First-principles data

The point defect Zn_Ti⁰ in Al3 Ti2 Zn1 in P6₃/mmc (36-atom cell) was studied in DFT-PBEsol, where its density of states within about 0.4 eV of the Fermi level equals 0.625 states/eV per atom.